DFT results

* bare W(110), reaction [C4H9S]* + AlCl3 → Cl* + [C4H9S]AlCl2* at a full inhibitor layer of butanethiol (bound by BuSH → C4H9S* + ½ H2; 6.1 per nm²), less one molecule per cell,, 1.48 nm² cell: rev-vdW-DF2//r2SCAN+rVV10 (remark: not checked against measurements; other bonds change too; the reference layer relaxed to a lower form) reaction energy (from the separated reactants to the adsorbed products) -1.36 eV, reaction energy (from the separated reactants to the separated products) 1.33 eV
* TiN(111) covered by a complete O layer continuing the N sublattice, with H on one third of the O atoms, reaction Mo(C6H6)2 → Mo(C6H6)* + C6H6, in-plane cell area 0.93 nm²: RPBE//r2SCAN+rVV10 (remark: not checked against measurements; a structure isn't fully relaxed) reaction energy (from the separated reactants to the adsorbed products) 1.11 eV, reaction energy (from the separated reactants to the separated products) 0.73 eV, desorption energy of the gaseous product -0.38 eV
* Mo(110) with a (2×1) array of threefold-coordinated O adatoms at a coverage of 0.5 ML, reaction HfCp(NMe2)3 → C11H22HfN3* + H* (by C-H scission, on the surface's metal atoms; HfCp(NMe2)3 = (cyclopentadienyl)tris(dimethylamido)hafnium), in-plane cell area 1.12 nm²: rev-vdW-DF2//r2SCAN+rVV10 (remark: not checked against measurements; other bonds change too) reaction energy (from the separated reactants to the adsorbed products) -2.26 eV
* amorphous SiO2 film surface with an areal OH density of 4.1/nm², reaction [C8H17O3P]H* + MoO2Cl2 → [C8H17O3P]MoO2Cl* + HCl at a full inhibitor layer of octylphosphonic acid (bound by OctPO3H2 + OH* → PC8H18O3* + H2O; 4.1 per nm²), in-plane cell area 1.45 nm²: optB88-vdW//r2SCAN+rVV10 (remark: not checked against measurements; a chelated product may be lower; one patch of a glass that a learned potential made; the slab has a lower form) reaction energy (from the separated reactants to the adsorbed products) 0.12 eV
* bare Cu(111) surface, reaction [C3H7O]* + Hf(NMe2)4 → NMe2* + [C3H7O]Hf(NMe2)3 (Hf(NMe2)4 = tetrakis(dimethylamido)hafnium) at a full inhibitor layer of isopropanol (bound by iPrOH → C3H7O* + ½ H2; 3.4 per nm²), in-plane cell area 1.48 nm²: optB88-vdW//r2SCAN+rVV10 (remark: not checked against measurements) reaction energy (from the separated reactants to the adsorbed products) -1.02 eV, reaction energy (from the separated reactants to the separated products) -0.06 eV
* amorphous HfO2 film surface with an areal OH density of 6.7/nm², reaction [C4H7O2]* + Hf(NMe2)4 → NMe2* + [C4H7O2]Hf(NMe2)3* (Hf(NMe2)4 = tetrakis(dimethylamido)hafnium) at a full inhibitor layer of butanoic acid (bound by nPrCOOH + OH* → C4H7O2* + H2O; 5.0 per nm²), less one molecule per cell,, in-plane cell area 1.19 nm²: optB88-vdW//r2SCAN+rVV10 (remark: not checked against measurements; one patch of a glass that a learned potential made) reaction energy (from the separated reactants to the adsorbed products) 1.59 eV
* bare Pt(111) surface, reaction Hf(NMe2)4 → C8H23HfN4* + H* (by C-H scission; Hf(NMe2)4 = tetrakis(dimethylamido)hafnium) at a full inhibitor layer of acetic acid (bound by AcOH → C2H3O2* + ½ H2; 7.2 per nm²), less one molecule per cell,, in-plane cell area 1.67 nm²: rev-vdW-DF2//r2SCAN+rVV10 (remark: not checked against measurements; a product has no bond to the surface, and might desorb) reaction energy (from the separated reactants to the adsorbed products) 0.29 eV
* bare Ru(0001) surface, reaction Ru(tmm)(CO)3 → C7H5O3Ru* + H* (by C-H scission; Ru(tmm)(CO)3 = tricarbonyl(trimethylenemethane)ruthenium) at a full inhibitor layer of phenylphosphonic acid (bound by PhPO3H2 → PC6H6O3* + ½ H2; 1.9 per nm²), in-plane cell area 1.57 nm²: rev-vdW-DF2//r2SCAN+rVV10 (remark: not checked against measurements; the inhibitors move aside, over an unknown barrier) reaction energy (from the separated reactants to the adsorbed products) 0.80 eV
* amorphous Si3N4 with surface densities of 4.3 NH2 and 4.3 NH per nm², reaction N-H* + HfCl4 → N-HfCl3* + HCl at a full inhibitor layer of (3-aminopropyl)triethoxysilane (bound by APTES → SiC9H22NO3* + H*; 1.7 per nm²), less one molecule per cell,, in-plane cell area 1.16 nm²: HSE06-D3(BJ)//r2SCAN+rVV10 (remark: not checked against measurements; its edge-sharing tetrahedra may be unusually reactive; one patch of a glass that a learned potential made; the slab has a lower form) reaction energy (from the separated reactants to the adsorbed products) -1.96 eV
* Si(100)-(2×1), with one NH2 and one H on each dimer, and every NH2 on the same side of the row, reaction N-H* + Ru(tmm)(CO)3 → N-Ru(CO)3(tmm·H)* (Ru(tmm)(CO)3 = tricarbonyl(trimethylenemethane)ruthenium), 1.18 nm² cell: optB88-vdW//r2SCAN+rVV10 (remark: not checked against measurements) reaction energy (from the separated reactants to the adsorbed products) -0.15 eV
* amorphous Al2O3 film surface with an areal OH density of 7.2/nm², reaction O-H* + MoO2Cl2 → O-MoO2Cl* + HCl at a full inhibitor layer of butylsilane (bound by SiH3(nBu) + H* → SiC4H11* + H2; 2.7 per nm²), less one molecule per cell,, in-plane cell area 1.11 nm²: optB88-vdW//r2SCAN+rVV10 (remark: not checked against measurements; one patch of a glass that a learned potential made; the slab has a lower form) reaction energy (from the separated reactants to the adsorbed products) -0.55 eV
* amorphous MoO3 with 4.1 OH/nm² (model of the native oxide on Mo), reaction Ru(tmm)(CO)3 → Ru(tmm)(CO)2* + CO (Ru(tmm)(CO)3 = tricarbonyl(trimethylenemethane)ruthenium), in-plane cell area 1.46 nm²: rev-vdW-DF2//r2SCAN+rVV10 (remark: not checked against measurements; one patch of a glass that a learned potential made) reaction energy (from the separated reactants to the adsorbed products) 0.28 eV, reaction energy (from the separated reactants to the separated products) 0.42 eV